First-principles data

r²SCAN+rVV10 gives a surface Si atom (bonded to 3 Ge, and to O of the adsorbate; 3.3 Å below the adsorbate-free surface's top heavy atom) beside reacted RuO4 (split into O2Ru (on Ge and Si), O (on Ge and Si) and O (on Si)) on Cl:Si₀.₅Ge₀.₅(100)-(2×1) with both atoms of every dimer singly Cl-terminated (coverage 0.82 per nm²) (remark: one random arrangement of the alloy; other products may be lower) a shortest Si–Ge bond length of 2.36 angstrom, a largest bonded Si–Ge distance of 2.40 angstrom and a Si–O bond length to the adsorbate of 1.69 angstrom.